Computed values

Hf₂TaSi₂ (P4/mbm)
functional: HSE06
density of states within about 0.2 eV of the Fermi level: 0.271 states/eV per atom

PdCuAl₂ (Fm3̄m)
functional: r2SCAN
density of states within about 0.2 eV of the Fermi level: 0.196 states/eV per atom
mean Fermi velocity: 12.42 10⁵ m/s